Within DFT-HSE06, GaAlSe3 in Cc is found to have a mean nearest-neighbour (NN) distance of selenium for a coordination number of 2 of 2.403 angstrom.

Ba2Zn2Se3S in Pm, No. 6 was studied in DFT-PBEsol, where its mean nearest-neighbour (NN) distance of selenium for a coordination number of 2 equals 2.486 angstrom and its mean nearest-neighbour (NN) distance of sulfur for a coordination number of 2 equals 2.362 angstrom.

Within DFT-HSE06, Rb2Al2Se3S in P1, No. 1 is found to have a mean nearest-neighbour (NN) distance of selenium for a coordination number of 2 of 2.391 angstrom.

Within DFT-HSE06, Ge3Se5O in P1, No. 1 is found to have a mean nearest-neighbour (NN) distance of selenium for a coordination number of 2 of 2.378 angstrom.